Formula & Symmetry & Method & Formation energy from the elements [eV/atom] \\
\hline
La3LuO6 & Ia-3 & r²SCAN & -3.69 \\